formula	symmetry	system	method	remark	result
galena (lead sulfide)	#225	B interstitial (B_i)	r²SCAN+rVV10 with HSE06 band edges	a lower state may be missing; a further charge may be stable; this method missed its lab check	highest stable charge 3 e; lowest stable charge 0.00 e
reaction SiH3CH3* → CH3* + SiH3* on Si-terminated C54-TiSi2(111) precovered with 4.4 CH3CH(CH3)O per nm²	-	1.36 nm² of surface per periodic cell	r²SCAN+rVV10//rev-vdW-DF2	the same calculation in rev-vdW-DF2 missed its lab check on clean surfaces' barriers; the layer has a lower arrangement that the search missed; the surface itself rearranges; counts from the reactant's rearranged layer; the top may be too high, as its layer is in a higher form than the reactant's; the search may have missed a lower arrangement of the layer	energy of the transition state relative to the gas-phase reactant 1.82 eV
zero-bias junction of w-AlN(0001) with O-terminated RuO2(101) on both sides	-	8 cation planes thick, rutile RuO2 strained to fit the film, single domain, polarized from bottom to top, with one N vacancy in the outermost layer at the bottom interface, one per 50 Å², neutral cell, planes counted from the interface that the polarization points away from	r²SCAN+rVV10	not checked against measurements; an electrode reconstructed; the defect may be spread over several sites	out-of-plane polar cation-anion offset in cation plane 1 0.88 Å; out-of-plane polar cation-anion offset in cation plane 2 0.57 Å; out-of-plane polar cation-anion offset in cation plane 3 0.57 Å; out-of-plane polar cation-anion offset in cation plane 4 0.57 Å; out-of-plane polar cation-anion offset in cation plane 5 0.57 Å; out-of-plane polar cation-anion offset in cation plane 6 0.57 Å
S-covered Nb(110) at a coverage of 6.5 S atoms/nm², starting from the clean surface	-	reaction 1/2 S2(g) → S(surface), simulation cell with a 0.92 nm² cross-section parallel to the surface	r²SCAN+rVV10	this method missed its lab check	mean reaction energy (from zero up to this coverage) -4.12 eV; mean reaction energy (from 4.3 per nm² up to this coverage) -3.50 eV